Calculated properties

Within SCAN+rVV10, HfZrTi$_{8}$Mn$_{2}$ intermetallic [P$\bar{1}$] (remark: doubtful: it includes the strain energy of another functional's geometry) is found to have a mixing energy relative to ZrTi$_{4}$Mn and HfTi$_{4}$Mn in the C2/m structure of 0.468 meV atom⁻¹.